## Pd4PtIn5 (P4/mmm)
r2SCAN results
states at the Fermi level: 0.31 per eV per atom

## Rh-Ga-Al compound Rh6GaAl5 (Cmmm)
r2SCAN results
volume: 13.2 Å³ per atom

## Cs3AsO3S (P21/m)
r2SCAN+rVV10 results
shear modulus: 13.6 GPa
Young's modulus: 35.0 GPa
Poisson ratio: 0.29
density: 4.55 g/cm³
hydrostatic bulk modulus: 26.7 GPa
universal anisotropy index: 0.25

## YHf5 (P-62m)
r2SCAN results
states at the Fermi level: 0.68 per eV per atom

## CuScSnSe2S (Cmcm)
r2SCAN results
electron effective mass: 0.71 electron masses

## C10H4I2 (P21/c)
r2SCAN+SOC results
valence spin splitting: 0.00 meV
valence spin splitting coefficient α: 0.00 eV Å
conduction spin splitting: 0.00 meV
conduction spin splitting coefficient α: 0.00 eV Å

## K3UGe2O8 (P-3m1)
r2SCAN+U results
magnetic moment: 0.00 μB per atom

## Hf-Co-Al compound HfCo4Al (F-43m)
r2SCAN results
formation energy: -0.28 eV per atom

## yttrium protactinium vanadium oxide (YPaV2O8) (I-4m2)
r2SCAN results
site moments (Pa): 0.19 μB

## Sr4SbAsBr2 (P2/m)
r2SCAN+SOC results
valence spin splitting: 0.00 meV
valence spin splitting coefficient α: 0.00 eV Å
conduction spin splitting: 0.00 meV
conduction spin splitting coefficient α: 0.00 eV Å

## barium rhodium tungsten oxide (Ba3Rh2WO9) (P63/mmc)
r2SCAN results
nearest neighbours (W–O): 1.92 Å
nearest neighbours (Rh–O): 2.02 Å
nearest neighbours (Ba–O): 2.82 Å

## La-In-Sn compound La2In8Sn (P4/mmm)
r2SCAN results
electrons per atom (filled shells, La 5d): 2.5
band centre from the Fermi level (filled shells, La 5d): -2.17 eV
electrons per atom (filled shells, La 4f): 0.1
band centre from the Fermi level (filled shells, La 4f): -1.23 eV
electrons per atom (filled shells, In 5s): 1.2
band centre from the Fermi level (filled shells, In 5s): -5.06 eV

## La2Pt3Ga4Sn (P-4m2)
r2SCAN results
states at Fermi level with spin-orbit coupling: 0.50 per eV per atom

## K3SnAs3 (Cm)
r2SCAN+rVV10 results
colour CIELAB (L*): 61
colour CIELAB (a*): -2
colour CIELAB (b*): -5
colour CIELAB (C*): 6

## HfZrTiNi2Pd2As4 (Pm)
r2SCAN results
plasma frequency: 0.85 eV
rms Fermi velocity: 2.04 ×10⁵ m/s
resistivity times mean free path: 151 ×10⁻¹⁶ Ω m²
lowest plasma frequency: 0.60 eV
highest plasma frequency: 1.04 eV
resistivity times mean free path along best axis: 96.5 ×10⁻¹⁶ Ω m²

## Sr2PdRhO6 (C2/m)
r2SCAN results
formation energy: -1.66 eV per atom

## Sc-Zr-Pt compound Sc3ZrPt12 (P4/mmm)
r2SCAN results
absorption of a small sphere in water (400 to 700 nm): 6.8 μm²/μm³
absorption of a small sphere in water (700 to 1350 nm): 3.4 μm²/μm³

## Sr3CoTaO7 (Fmm2)
r2SCAN+U results
field gradient Vzz (Co): 18.5 ×10²¹ V/m²
field gradient's asymmetry (Co): 0.45
quadrupole coupling size (Co): 188 MHz
highest NQR line (Co): 39.3 MHz
field gradient Vzz (Ta): -12.8 ×10²¹ V/m²
field gradient's asymmetry (Ta): 0.22

## LuHO (F-43m)
r2SCAN results
energy above hull: 0.0 meV/atom
cohesive energy: 5.64 eV/atom
density: 9.37 g/cm³

## KNa2PS4 (I-42m)
r2SCAN+rVV10 shifted to the HSE06 gap results
refractive index at long wavelengths: 1.93
electronic permittivity: 3.72
refractive index at 589 nm: 1.98
birefringence at long wavelengths: 0.022
birefringence at 589 nm: 0.025
Abbe number: 24

## cobalt vanadium oxide (CoV3O8) (P1)
r2SCAN+U shifted to the HSE06 gap results
refractive index at long wavelengths: 1.87
electronic permittivity: 3.50
refractive index at 589 nm: 2.07
birefringence at long wavelengths: 0.038
birefringence at 589 nm: 0.062
onset of direct absorption at 1 per μm: 2.29 eV

## potassium scandium protactinium sulfide (K3Sc3PaS8) (R-3m)
r2SCAN+rVV10 results
energy above hull: 21 meV/atom
cohesive energy: 5.14 eV/atom
density: 3.29 g/cm³
formation energy with spin-orbit coupling: -2.012 eV/atom

## NbIr3In2 (P4/mmm)
r2SCAN results
permittivity at 633 nm (ε1): 0.73
permittivity at 633 nm (ε2): 18

## strontium nickel germanide (SrNiGe2) (R-3m)
r2SCAN results
plasma frequency: 4.56 eV
rms Fermi velocity: 7.24 ×10⁵ m/s
resistivity times mean free path: 17.5 ×10⁻¹⁶ Ω m²
lowest plasma frequency: 3.31 eV
highest plasma frequency: 5.07 eV
resistivity times mean free path along best axis: 14.4 ×10⁻¹⁶ Ω m²